According to r2SCAN+rVV10, a GeH/BiTeI van der Waals heterostructure (remark: unreliable, as it has next to no gap) has an interlayer binding energy of 8.16 meV/Å² and an interface dipole of 0.01 eV.